Simulation summary

Compound; Space group; System; Theory; Remark; ²⁷Al Fermi contact coupling A_iso [MHz]; Axial part b of the aluminum-27 hyperfine interaction (A∥ = A_iso + 2b) [MHz]
alpha-Al2O3; R-3c; vacancy of Al next to interstitial H, charge -1, spin 1/2, about C1 symmetry, nucleus: Al with 6 O at 1.84 to 1.99 Å, 1.87 Å from the atom with the most spin; DD-PBE0 on HSE06 geometries; the isotropic part lacks core polarization; -20.0; 1.34